Calculated properties

Hf3Ti3Mo2N4 (C2) by PET-OMAD-S (machine-learned potential) -> transverse wave speed c_T in a polycrystalline solid 2.950 km/s, θ_D from elastic constants 414.5 K
Zn4Se2TeS (I-42m) by Stillinger-Weber (force field) -> transverse wave speed c_T in a polycrystalline solid 2.560 km/s, θ_D from elastic constants 297.4 K
Co2Pd3PtNi2 (Amm2) by EAM (force field) -> transverse wave speed c_T in a polycrystalline solid 2.214 km/s, θ_D from elastic constants 315.5 K
Cs3RbCl2Br2 (I4/mmm) by PET-OMAD-S (machine-learned potential) -> transverse wave speed c_T in a polycrystalline solid 1.340 km/s, θ_D from elastic constants 127.6 K
Ni12AlGaSi2 (I4/mmm) by PET-OMat-S (machine-learned potential) -> transverse wave speed c_T in a polycrystalline solid 3.365 km/s, θ_D from elastic constants 503.3 K
Al3GaSb3Bi (Pmm2) by PET-MAD-S 1.6 (machine-learned potential) -> transverse wave speed c_T in a polycrystalline solid 2.297 km/s, θ_D from elastic constants 244.8 K
ZrTa3C4 (Pm-3m) by r2SCAN+D3(BJ)-ATM -> transverse wave speed c_T in a polycrystalline solid 4.332 km/s, θ_D from elastic constants 632.1 K
SnSi2Ge3 (Imm2) by PBEsol -> transverse wave speed c_T in a polycrystalline solid 3.183 km/s, θ_D from elastic constants 366.4 K
Hf5CP2N2 (Cm) by PET-OMat-S (machine-learned potential) -> transverse wave speed c_T in a polycrystalline solid 3.001 km/s, θ_D from elastic constants 407.5 K
GeSn2Si3N8 (Pm) by PBEsol -> transverse wave speed c_T in a polycrystalline solid 3.658 km/s, θ_D from elastic constants 524.9 K
Sr3Ca5 (I4/mmm) by r2SCAN+D3(BJ) -> transverse wave speed c_T in a polycrystalline solid 1.958 km/s, θ_D from elastic constants 180.3 K
CsPbBr2Cl (P4/mmm) by PBE -> transverse wave speed c_T in a polycrystalline solid 1.401 km/s, θ_D from elastic constants 134.7 K
Ga2LuAlO6 (R3) by PBEsol -> transverse wave speed c_T in a polycrystalline solid 3.467 km/s, θ_D from elastic constants 531.5 K
Cu6In3ScGa2O12 (P-31m) by MACE-MPA-0 (machine-learned potential) -> transverse wave speed c_T in a polycrystalline solid 2.732 km/s, θ_D from elastic constants 387.1 K
Mg4SnPbO8 (F-43m) by LDA -> transverse wave speed c_T in a polycrystalline solid 3.535 km/s, θ_D from elastic constants 524.4 K
In2Ga3AlSb6 (Cm) by MACE-MPA-0+D3(BJ) (machine-learned potential) -> transverse wave speed c_T in a polycrystalline solid 2.074 km/s, θ_D from elastic constants 220.8 K
CdMgHg2STe3 (Pm) by r2SCAN+D4 -> transverse wave speed c_T in a polycrystalline solid 1.486 km/s, θ_D from elastic constants 157.0 K
Co2PdPt3Ni2 (Amm2) by PET-OMat-S (machine-learned potential) -> transverse wave speed c_T in a polycrystalline solid 2.493 km/s, θ_D from elastic constants 348.9 K
LaTh2Ir3Cd3 (Amm2) by PET-OMat-S (machine-learned potential) -> transverse wave speed c_T in a polycrystalline solid 1.584 km/s, θ_D from elastic constants 187.0 K
Cs3RbAu7Sn2 (R3m) by PET-OMat-S (machine-learned potential) -> transverse wave speed c_T in a polycrystalline solid 1.162 km/s, θ_D from elastic constants 121.5 K
Pb9Cd3Se4S2Te6 (C2/m) by PET-OMAD-S (machine-learned potential) -> transverse wave speed c_T in a polycrystalline solid 1.558 km/s, θ_D from elastic constants 169.5 K
Ag4Al3InTe8 (C2) by PET-OMat-S (machine-learned potential) -> transverse wave speed c_T in a polycrystalline solid 1.705 km/s, θ_D from elastic constants 178.7 K